Q: What does r²SCAN give for Zn7Au2Zr3 (R-3m, #166)?
A: The average Bader charge of Zr is 1.33 e, the average Bader charge of Au is -1.01 e and the average Bader charge of Zn is -0.28 e.

Task: estimate the r²SCAN result for In4AuMg5 (P4/mmm, #123).
Answer: average Bader charge of Mg 1.47 e, average Bader charge of Au -2.03 e and average Bader charge of In -1.33 e

Q: What does r2SCAN+rVV10 give for GaAl2Sb3 (Cc)?
A: The average Bader charge of Ga is 0.40 e, the average Bader charge of Al is 1.81 e and the average Bader charge of Sb is -1.34 e.

Q: What does r²SCAN give for Pd12AlBi3 (P4/mmm)?
A: The average Bader charge of Pd is -0.31 e, the average Bader charge of Al is 1.67 e and the average Bader charge of Bi is 0.67 e.

Task: estimate the r²SCAN result for Cu3ScY2 (P4/mmm, #123).
Answer: average Bader charge of Y 1.49 e, average Bader charge of Sc 1.49 e and average Bader charge of Cu -1.49 e

Q: What does r2SCAN+rVV10 give for C14H15NO (Pc, #7)?
A: The average Bader charge of C is 0.04 e, the average Bader charge of H is 0.13 e, the average Bader charge of O is -1.24 e and the average Bader charge of N is -1.23 e.

Q: What does r²SCAN give for Gd5As2O10I (C2/m, #12)?
A: The average Bader charge of Gd is 2.16 e, the average Bader charge of As is 1.70 e, the average Bader charge of O is -1.36 e and the average Bader charge of I is -0.66 e.

Task: estimate the r²SCAN result for VTaLi2Se4 (P-6m2, #187).
Answer: average Bader charge of Li 0.89 e, average Bader charge of Ta 1.45 e, average Bader charge of V 1.33 e and average Bader charge of Se -1.14 e